rev-vdW-DF2//r2SCAN+rVV10 predicts that the etch step (*Ge)(*GeH)2GeI + I(g) → (*GeH)2GeI2 + *Ge• (I• breaking the Ge-Ge back bond) on Ge(110) whose top-layer Ge atoms each carry one H (1.36 nm² supercell) (remark: r2SCAN+rVV10 missed its lab check on barriers; semilocal DFT tends to lower or remove radicals' barriers) has an E$_a$ from the adsorbed state of 0.25 eV and an E$_a$,rev of 0.31 eV. harmonic transition-state theory on optB88-vdW//rev-vdW-DF2 predicts that the surface reaction HCOOH* → CHOH* + O* on the (111) face of rhodium at an initial methylcyclopentadienyl (MeCp) coverage of 1.9 nm⁻² (supercell area of 1.57 nm²) (remark: the same calculation in rev-vdW-DF2 missed its lab check on clean surfaces' barriers) has a 200 °C forward rate constant, log10(k/s⁻¹) of 2.5, a 300 °C forward rate constant, log10(k/s⁻¹) of 4.2, a 400 °C forward rate constant, log10(k/s⁻¹) of 5.4, a log10(k$_{rev}$/s⁻¹) at 300 °C, per site at unit coverages of 5.7 and a common logarithm of the reaction probability per surface collision from the gas phase at 300 °C, layer blocking not included of -6.4. ωB97X-D3(BJ) predicts that gaseous BCpMe2 (name: (cyclopentadienyl)dimethylborane) has a zero-point energy E$_{ZP}$ of 4.406 eV. HSE06 gives Ag on Zn's site next to Mg on Zn's site in wurtzite ZnO in P63mc (charge +1, spin 1, about C1 symmetry, nucleus: Zn with 4 O at 1.95 to 2.02 Å, 3.41 Å from the atom with the most spin) (remark: the isotropic part lacks core polarization) a principal component of A(⁶⁷Zn) with the smallest absolute value of -4.91 MHz, a ⁶⁷Zn principal hyperfine coupling constant (intermediate in magnitude) of -5.45 MHz and a principal component of A(⁶⁷Zn) with the largest absolute value of -7.04 MHz. r2SCAN predicts that interstitial H near the GeO$_2$/Ge(001) interface (interface 1, depth 0.3 Å (a-GeO$_2$), coordinated by 1 O at charge +1 and by 1 Ge at charge -1, E$_F$ = Ge VBM, H$_2$ reference molecules) (remark: one site in one model; not checked against measurements) has a formation energy of the defect with charge q = +1 of 0.34 eV. HSE06 on r2SCAN+rVV10 geometries gives polar orthorhombic (Pca21) ZrO2 with La on 6.25% of the cation sites and compensating vacancies on 1.56% of the O sites ((111) film at -2% biaxial strain, one quasi-random Zr30La2O63 cell, uniform polarization reversal with the polar and spacer layers swapping roles) a theoretical bandgap energy (at the transition state) of 4.99 eV. all-electron r2SCAN ΔSCF on r2SCAN+rVV10 geometries predicts that an F atom (bonded to C; one of 4 alike) of gaseous carbon tetrafluoride (CF4) (isolated molecule) has a F 1s binding energy shift relative to F bonded to H in gas-phase HF of 1.05 eV. r2SCAN+rVV10 predicts that one Kr atom in amorphous MgSiO$_3$ network (at one cell's bottleneck, in a ring of 4 Mg, 3 Si and 7 O atoms, centred 1.56 Å from the nearest atom of the undisturbed glass, closest contact Kr to O 2.58 Å) (remark: not checked against measurements; a learned potential made the glass; bonds of the glass change; a lower path may be missing) has an E$_a$ for permeation (highest transition state on the easiest route through the glass vs. the free gas) of 3.89 eV, a migration barrier from the lowest-energy site to the highest saddle point on the most favorable path through the glass of 3.13 eV and a ZPVE contribution to the permeation energy barrier of 0.02 eV. r2SCAN with a full core hole gives an O atom (neighbours In at 2.14 Å (which has 5 O), In at 2.15 Å (4 O), In at 2.16 Å (4 O); 1.53 Å from the defect) at an O vacancy (charge +2; the missing O was bonded to 4 In; nearest metals In at 1.7 Å, In at 2.5 Å, In at 2.7 Å, In at 2.7 Å and Zn at 3.5 Å) in amorphous indium-zinc oxide (1:1 In:Zn) (1 eV broadening, energies calibrated against the measured ZnO peak) (remark: such values missed their lab check; a learned potential made the glass; the structure isn't a minimum in HSE06) a X-ray absorption onset E$_{onset}$ at the O K edge (0.25 Mb criterion) of 531.07 eV, a centroid energy of the O K-edge absorption spectrum between 528 and 548 eV of 538.01 eV, an O K-edge XAS peak position (1st of 2 peaks) of 532.2 eV and an O K-edge absorption peak energy (2nd of 2 peaks) of 537.8 eV. r2SCAN predicts that an O atom (bonded to 4 Zn; 3.88 Å from the defect) at interstitial H (charge -1; as a hydroxyl; nearest metals Zn at 2.4 Å, Ga at 2.4 Å, Zn at 2.5 Å, Zn at 2.7 Å and Zn at 2.7 Å) in amorphous gallium-zinc oxide (1:5 Ga:Zn) (remark: not checked against measurements; a learned potential made the glass; metals trap two of the electrons, and in HSE06 such forms are almost never as stable as charge +1; includes a lasting rearrangement of the glass; without the cell's charged background, about 0.2 eV higher per unit of positive charge; with the core hole its sign may differ) has an O 1s binding energy shift in the initial-state approximation, relative to the O mean in the pristine film of -0.20 eV and a ΔE$_B$(O 1s, initial state) with respect to the same site in the defect-free cell of 0.24 eV. r2SCAN + T-matrix and Boltzmann transport gives interstitial Fe in alpha-Al2O3 in R-3c (charge +1, 3 unpaired electrons, no free-carrier scattering, averaged over directions) (remark: this method missed its lab check on dopants that give free carriers; the defect's scattering is probably a little low; leaves out scattering by the defect's spin or reorientation) a defect concentration for a 10% reduction in lattice thermal conductivity at 300 K of 2.2e+19 cm⁻³ and a defect concentration for a 50% reduction in lattice thermal conductivity at 300 K of 3.4e+20 cm⁻³. r2SCAN+rVV10 predicts that zinc blende AlN co-doped with 4.17% Zn and 4.17% Ge on the cation sites (relaxed lattice parameters and positions (zero stress), one Al$_{44}$Zn$_2$Ge$_2$N$_{48}$ SQS, no configurational averaging) (remark: not checked against measurements) has an a-axis lattice parameter of 4.376 angstrom. ωB97X-D3(BJ) gives the gas-phase reaction TaBr$_5$ + H$_2$O$_2$ → Ta(OOH)Br$_4$ + HBr an activation entropy at 298 K and 1 bar relative to the separated reactants on the singlet surface of -160.4 J/(mol K) and a ZPE correction to the singlet barrier height measured from the isolated reactants of -10.2 kJ mol⁻¹. TASK on r2SCAN geometries gives MgZnO$_2$ (Pmc21) with W replacing 6.25% of the Zn atoms, i.e. 1.3×10²¹ W atoms per cm³ (ordered alloy, periodic array of neutral dopants, at the undoped r2SCAN lattice, site symmetry 1, no spin-orbit coupling) (remark: not checked against measurements; another form is close in energy, and other methods may prefer it) a total spin moment per impurity of 2 μ_B, a spin magnetic moment at the W site of 1.54 μ_B and a contribution of W's neighbours to the magnetic moment of 0.03 μ_B. r2SCAN-D4//ωB97X-D3(BJ) predicts that the gas-phase dissociative ionization e⁻ + TaCl4(hfac) → TaCl3(hfac)⁺ + Cl + 2 e⁻ (hfac: hexafluoroacetylacetonato) (remark: not checked against measurements) has a thermochemical threshold E$_{th}$(0 K) of 10.75 eV. PBEsol on r2SCAN+rVV10 geometries predicts that a short-circuited Pt(111)/wurtzite AlN(0001)/Pt(111) capacitor (8 cation planes thick, fcc Pt strained to fit the film, abrupt single-domain model, with 1 N removed and 1 O added for each outermost cation at its top interface, polarized toward the top interface) (remark: not checked against measurements; an electrode reconstructed; an electrode reconstructed in the reference capacitor) has a Δ(E$_{CBM}$ − E$_F$) at the top interface relative to the stoichiometric termination of -2.45 eV. rev-vdW-DF2 predicts that boron interstitial in the subsurface region of PtSi(011) (Si-terminated) (cell axes with b < a < c, 1.3 B/nm², most stable site within the top 2.37 Å) (remark: a host atom moved far off its site) has a max. host atom displacement of 1.26 angstrom and an energy penalty for host lattice deformation of 2.61 eV. r2SCAN+rVV10 gives the reaction Ge-Se + CH3OH → Ge-OCH3 + H-Se of one molecule with one Ge-Se bond in amorphous GeSe network (for cleavage of one representative 2.4 Å bond between the attacked Ge, bound to 2 Se and 2 Ge, and the leaving Se, bridging 2 Ge at 96°) (remark: not checked against measurements; a learned potential made the glass) a reactant complex energy with respect to the isolated molecule and the empty glass of -0.72 eV. HSE06 ΔSCF on r2SCAN geometries gives an O atom (neighbours Zn at 2.01 Å (which has 4 O), In at 2.03 Å (4 O), In at 2.17 Å (6 O), In at 2.23 Å (6 O); 3.92 Å from the defect) at an O vacancy (charge +2; the missing O was bonded to 3 In and 1 Zn; nearest metals In at 2.3 Å, Zn at 2.4 Å, In at 2.7 Å, In at 2.8 Å and In at 3.0 Å) in amorphous In-Zn oxide (In:Zn = 2:1) (remark: not checked against measurements; a learned potential made the glass; includes a lasting rearrangement of the glass; without the cell's charged background, about 0.2 eV higher per unit of positive charge) an O 1s core-level shift (CLS) from the mean O binding energy in the pristine film of 0.74 eV. harmonic transition-state theory on optB88-vdW//rev-vdW-DF2 gives the dissociation step Ir(CH$_2$CHCH$_2$)(CO)$_3$(ad) → Ir(CH$_2$CHCH$_2$)(CO)$_2$(ad) + CO(ad) on Ir(211) precovered with 7.7 × 10¹⁴ CO/cm² (supercell area of 1.82 nm²) (remark: the same calculation in rev-vdW-DF2 missed its lab check on clean surfaces' barriers; an adsorbed state may be short-lived; it may split as it lands; may be too fast, as any rise to the separated fragments isn't counted) a 200 °C forward rate constant, log10(k/s⁻¹) of 12.2, a 300 °C forward rate constant, log10(k/s⁻¹) of 12.3 and a 400 °C forward rate constant, log10(k/s⁻¹) of 12.4. r2SCAN predicts that the antipolar Pbca phase of ZrO$_2$ with In substituted on 6.25% of the cation sites and 1.56% of the O sites vacant for charge compensation (lattice-matched to the polar phase's (001) plane under +2% biaxial strain, own minimum-energy orientation, cation disorder from a single Zr$_{30}$In$_2$O$_{63}$ SQS) (remark: not checked against measurements) has a theoretical bandgap energy (counting any defect levels) of 3.87 eV. r2SCAN gives substitutional N at the O site with added H near the interface between amorphous Al$_2$O$_3$ and bixbyite In$_2$O$_3$(001) (in bixbyite In$_2$O$_3$, 7.2 Å from interface 1) (remark: one site in one model; the passivant doesn't stay bonded at the defect; its depth differs with its charge; this method missed its lab check) an equilibrium O-H bond length, charge state +5 of 0.973 angstrom, an O-H stretch harmonic vibrational frequency in the +5 charge state of 3593 cm⁻¹, an anharmonic oxygen-hydrogen stretching wavenumber, charge +5 of 3389 cm⁻¹, a harmonic O-D stretching-mode wavenumber in the +5 charge state of 2616 cm⁻¹ and a ν$_{anh}$(O-D), charge +5 of 2507 cm⁻¹. ωB97M-V//ωB97X-D3(BJ) predicts that gaseous Ni(OH)(dmamp) (name: (1-dimethylamino-2-methyl-2-propoxo)(hydroxo)nickel) (remark: not checked against measurements; spin-contaminated) has a vertical IP of 8.58 eV. G0W0@ωB97X-D3(BJ)//ωB97X-D3(BJ) gives gaseous AlBr2 (name: aluminium dibromide) (remark: not checked against measurements) an electron binding energy of occupied level 1, numbered downward from the highest with degenerate levels taken together of 8.8 eV, an electron binding energy of occupied level 2, numbered downward from the highest with degenerate levels taken together of 10.9 eV, an electron binding energy of occupied level 3, numbered downward from the highest with degenerate levels taken together of 11.2 eV, an electron binding energy of occupied level 4, numbered downward from the highest with degenerate levels taken together of 11.6 eV, an electron binding energy of occupied level 5, numbered downward from the highest with degenerate levels taken together of 11.8 eV and an electron binding energy of occupied level 6, numbered downward from the highest with degenerate levels taken together of 12.3 eV.